First-principles data

m-zirconia, complex formed by a carbon-for-oxygen substitution and a niobium-for-zirconium substitution, in its lowest form at each charge / hybrid DFT (HSE06) (remark: not checked against measurements) / change in charged-state formation energy at EF = VBM, q = +3, hydrostatic ΔV/V = -1.5% 19 meV / change in charged-state formation energy at EF = VBM, q = +3, hydrostatic ΔV/V = +1.5% -68 meV / formation energy at -2% (001) biaxial strain relative to the unstrained crystal, charge state +3, Fermi level at the valence band maximum -229 meV / formation energy at +2% (001) biaxial strain relative to the unstrained crystal, charge state +3, Fermi level at the valence band maximum -48 meV / formation energy relative to the unstrained crystal at -1% strain under [100] uniaxial stress, charge +3, Fermi energy at the valence band edge -33 meV / formation energy relative to the unstrained crystal at +1% strain under [100] uniaxial stress, charge +3, Fermi energy at the valence band edge 19 meV
a free-standing (110) film of 6 cation layers cut from rutile (P42/mnm) SnO2, 2×1 cell, bare, doped with 1 Ti for Sn per 43 Å² cell, dopants in the second cation layer / r²SCAN on r²SCAN+rVV10 geometries (remark: the same calculation in r2SCAN+rVV10 missed its lab check) / titanium segregation energy E_seg (zero at mid-film, negative = more stable) -0.090 eV per Ti
o-hafnium oxide in Pca21, orthorhombic, complex formed by a tantalum-for-hafnium substitution and a hydrogen interstitial defect, charge -3, spin 1/2, about C1 symmetry, nucleus: Hf with 8 O at 2.03 to 2.61 Å, 3.65 Å from the atom with the most spin / hybrid DFT (HSE06) (remark: hardly checked against measurements for such a metal; the electron may be partly the host's own; the isotropic part lacks core polarization) / isotropic hyperfine coupling constant of ¹⁷⁷Hf 17.9 MHz / dipolar ¹⁷⁷Hf hyperfine coupling constant T (A∥ = a_iso + 2T) 0.46 MHz
zinc-blende gallium arsenide, osmium-for-gallium substitution, net spin 0 μB at charge +1 and 1 μB at charge 0 / DD-r²SCAN (remark: such values missed their lab check) / vertical optical emission energy, conduction band to defect, charge +1 before capture 0.44 eV / vertical optical ionization energy, electron to the conduction band, initial charge state 0 0.74 eV / vertical PL energy, valence band hole captured by the defect at q = 0 0.61 eV / vertical optical ionization energy, hole to the valence band, initial charge state +1 0.91 eV
monoclinic gallium oxide, complex formed by a calcium-for-gallium substitution and an oxygen-site vacancy, on the O site with 3 Ga neighbours at a mean 1.91 Å and the Ga site with 6 O neighbours at a mean 2.00 Å, net spin 0 μB at charge +1 and 1 μB at charge 0 / HISS (remark: one charge is never the lowest (negative U); one vibration describes it poorly; the host also self-traps holes; such values missed their lab check) / free-to-bound emission linewidth at 0 K (hole capture in charge state 0) 0.52 eV
α-cristobalite SiO2(101) with 4.9 single silanols per nm², C atom (in C8H11O2Si; bonded to H and 2 C; one of 5 alike) of the adsorbed product of the step O-H* + SiPh(OMe)3 → O-SiPh(OMe)2* + MeOH, coverage 0.61 per nm² / HSE06 ΔSCF on r²SCAN+rVV10 geometries (remark: not checked against measurements; the product may have lower forms) / core-level C 1s binding-energy shift (relative to C bonded to H and 2 C in gaseous SiPh(OMe)3, a mean over 2 such atoms) 0.29 eV
wurtzite AlN in P63mc, Ga on Al's site next to Ti on Al's site, charge 0, spin 1/2, about C1 symmetry, nucleus: Al with 4 N at 1.87 to 1.89 Å, 3.19 Å from the atom with the most spin / hybrid DFT (HSE06) (remark: the isotropic part lacks core polarization) / isotropic hyperfine parameter a for ²⁷Al 8.03 MHz / ²⁷Al anisotropic hyperfine constant b (A∥ = a + 2b) 0.80 MHz
c-silicon, complex formed by substitutional gold and substitutional gallium, charge -1, spin 1/2, about Cs symmetry, nucleus: Si with 4 Si at 2.36 Å, 3.83 Å from the atom with the most spin, mean of 2 alike / DD-PBE0 on HSE06 geometries / integrated spin magnetization in the atom's Voronoi volume 0.032 electrons